Computed values

| compound | symmetry | system | theory | result |
|---|---|---|---|---|
| β-MoSi2 | P6222 | W substituting for Mo, 1 in 9 | DFT (PBEsol) | calculated gap between filled and empty levels 0.000 eV |
| Hf2ZrTiN4 | No. 139 | nitrogen-site carbon (CN) (next to 2 Hf, 2 Ti and 2 Zr), 1-in-16 replacement | DFT (PBEsol) | lattice constant a 4.458 Å; lattice constant c 8.912 Å; mean distance from the doped site to its 6 nearest neighbours 2.202 Å; change in volume per atom 0.482 % |